Ag2ClBr [P3m1] was studied in PBE, where its formation energy equals -0.45 eV per atom.
Within PBE, Pt2Ge [P6_3/mmc, no. 194] is found to have a formation energy of -0.22 eV per atom.